With r2SCAN, we obtain for ZrBe<sub>2</sub>H<sub>2</sub> (P-3m1) a magnetic moment per atom of 0.00 μ_B/atom.

Calculations on D022 TaAl<sub>3</sub> (I4/mmm) with PBEsol yield a resistivity of a square wire of width 8 nm at 300 K of 69.1 μΩ·cm.